Simulation summary

reduced-density amorphous InGaZnO₄ (ρ = 5.53 g cm⁻³), O atom (bonded to 1 In and 2 Ga; 3.08 Å from the defect) at an O vacancy holding two H (charge +2; as one H on metal and a hydroxyl; the missing O was bonded to 1 Ga and 2 Zn; nearest metals Ga at 2.1 Å, Zn at 2.2 Å, Zn at 2.5 Å, Zn at 3.3 Å and Ga at 3.9 Å); DFT-r2SCAN (remark: such values missed their lab check; a learned potential made the glass); ¹⁷O C_Q 5.53 MHz; quadrupolar asymmetry parameter η_Q 0.54